formula, symmetry, theory, CBM effective mass [m_e]
Sn4Se5S3, Cm, mBJ, 0.41
Sn3MgO4, Amm2, PBE+D3(BJ), 0.32